Calculated properties

formula, symmetry, case, theory, N(E) within ~0.4 eV of EF [states/eV per atom], electron spin polarization in an energy window around EF [%], total spin moment ms of the cell [μ_B], max. atomic spin moment ms [μ_B]
ordered W0.5Mo0.5Pt, Pmm2, "manganese dopant on a molybdenum site, 1 in 8", r2SCAN, 0.568, 2.60, 3.413, 3.809